Simulation summary

Within r2SCAN, LiBaAs [P-6m2, No. 187] (under 1 GPa pressure) is found to have a mean electron effective mass of 0.20 electron masses.